First-principles data

DFT-PBEsol predicts that the neutral point defect Vac_Fe in wolframite-type FeVO₄ in P2/c (24-atom cell) (remark: not the ground state; doubtful: the cell isn't fully relaxed) has a net magnetic moment of the simulation cell (spin only) of 10 μB and a largest on-site spin moment of 3.609 μB. DFT (LDA) gives the point defect Fe_Zn (next to 4 Se) in HgZn₂Se₂Te in P3m1 (1 in 8) (remark: doubtful: the moment doesn't fit the electron count, so bands are partly filled on this k-mesh) a net magnetic moment of the simulation cell (spin only) of 4.111 μB and a largest on-site spin moment of 3.507 μB. DFT-HSE06 predicts that the point defect P_O (next to 1 Nb and 2 V) in VNbO₄ in I4̄m2 (1 in 20) has a net magnetic moment of the simulation cell (spin only) of 7 μB and a largest on-site spin moment of 1.651 μB. BLYP gives the neutral point defect V_As in Cs₂K₂HgAs₂ in R3̄m (28-atom cell) (remark: doubtful) a net magnetic moment of the simulation cell (spin only) of 0.000 μB and a largest on-site spin moment of 0.000 μB. DFT-HSE06 predicts that the point defect Ru_Zn in kesterite-type Cu₂ZnGeS₄ (1 in 4) has a net magnetic moment of the simulation cell (spin only) of 2 μB and a largest on-site spin moment of 1.386 μB. DFT-PBEsol gives the neutral point defect Fᵢ in RbNiBr₃ in P6₃/mmc (30-atom cell) (remark: not the ground state) a net magnetic moment of the simulation cell (spin only) of 11 μB and a largest on-site spin moment of 1.326 μB. Hartree-Fock predicts that B substituting for Ge (site 1 of 3) in CaGe2O5 in P-1 (1 in 8) has a net magnetic moment of the simulation cell (spin only) of 1 μB and a largest on-site spin moment of 0.879 μB. r2SCAN+D3(BJ)-ATM gives the neutral point defect V_Al in a sheet of GaAlSe₃ (60-atom cell) a net magnetic moment of the simulation cell (spin only) of 3 μB and a largest on-site spin moment of 0.411 μB. DFT-PBEsol gives the point defect H_O in tetragonal LaVO₄ (12.5% H) a net magnetic moment of the simulation cell (spin only) of 1 μB and a largest on-site spin moment of 0.647 μB. PBEsol+U predicts that the point defect Os_Ru in BaRuO₄F in C2/m (1 in 4) has a net magnetic moment of the simulation cell (spin only) of 4 μB and a largest on-site spin moment of 0.592 μB. vdW-DF-cx+U predicts that the point defect Pt_Ni (site 2 of 2) in α-NiMoO₄ (1 in 4) has a net magnetic moment of the simulation cell (spin only) of 6 μB and a largest on-site spin moment of 1.806 μB. DD-RSH-CAM predicts that the point defect Cu_Zn (site 1 of 3) in Cd₂HgZn₃S₆ in P3m1 (1 in 12) (remark: doubtful) has a net magnetic moment of the simulation cell (spin only) of 0.000 μB and a largest on-site spin moment of 0.075 μB. DFT-r2SCAN gives the point defect Sn_W (6-fold site) in α-La₂W₂O₉ (1 in 4) a net magnetic moment of the simulation cell (spin only) of 2 μB and a largest on-site spin moment of 0.651 μB. DFT-HSE06 gives the point defect As_S in CsCu₃S₂ in P3̄m1 (1 in 12) (remark: doubtful) a net magnetic moment of the simulation cell (spin only) of 0.000 μB and a largest on-site spin moment of 0.000 μB. DFT (LDA) predicts that the point defect Sn_Bi (site 1 of 3) in Bi₄Se₃O₄ in Amm2 (12.5% Sn) (remark: doubtful) has a net magnetic moment of the simulation cell (spin only) of 0.000 μB and a largest on-site spin moment of 0.000 μB. SCAN predicts that the neutral point defect V_Zr in L21 ZrFe₂Si (32-atom cell) (remark: doubtful: the moment doesn't fit the electron count, so bands are partly filled on this k-mesh) has a net magnetic moment of the simulation cell (spin only) of 21.33 μB and a largest on-site spin moment of 2.396 μB.